Computed values

transition-state theory on HSE06-D3(BJ)//r2SCAN+rVV10 predicts that HfCl4 adsorbed on a full inhibitor layer of (dimethylamino)trimethylsilane (bound by SiMe3(NMe2) + H* → SiC3H9* + C2H7N; 3.1 per nm²), less one molecule per cell, on hydroxylated monoclinic HfO2(-111) surface with 2.3 terminal and 2.3 bridging OH groups per nm² (1.31 nm² surface unit cell, gas-phase pressure of 10 Pa) (remark: not checked against measurements; the reference layer relaxed to a lower form; with estimated vibrations) has a log10 of the equilibrium fractional coverage of the molecular (non-dissociated) precursor state at 250 °C, ignoring its reactions of 0.0.

transition-state theory on rev-vdW-DF2//r2SCAN+rVV10 predicts that trimethylgallium adsorbed on a full inhibitor layer of aniline (bound by aniline → C6H6N* + ½ H2; 4.5 per nm²) on TiN (100), bare (1.78 nm² surface unit cell, gas-phase pressure of 10 Pa) (remark: not checked against measurements; with estimated vibrations) has a log10 of the equilibrium fractional coverage of the molecular (non-dissociated) precursor state at 250 °C, ignoring its reactions of -9.2.

transition-state theory on optB88-vdW//r2SCAN+rVV10 gives tetrakis(dimethylamido)hafnium adsorbed on a full inhibitor layer of octylphosphonic acid (bound by OctPO3H2 → PC8H18O3* + ½ H2; 5.4 per nm²), less one molecule per cell, on clean copper (111) surface (1.48 nm² surface unit cell, gas-phase pressure of 10 Pa) (remark: not checked against measurements; the reference layer relaxed to a lower form; with estimated vibrations) a log10 of the equilibrium fractional coverage of the molecular (non-dissociated) precursor state at 250 °C, ignoring its reactions of -9.3.

transition-state theory on r2SCAN+rVV10 gives bis(ethylcyclopentadienyl)ruthenium adsorbed on a full inhibitor layer of phenol (bound by phenol → C6H5O* + ½ H2; 2.5 per nm²), less one molecule per cell, on clean ruthenium (0001) surface (1.57 nm² surface unit cell, gas-phase pressure of 10 Pa) (remark: not checked against measurements; with estimated vibrations) a log10 of the equilibrium fractional coverage of the molecular (non-dissociated) precursor state at 250 °C, ignoring its reactions of -4.5.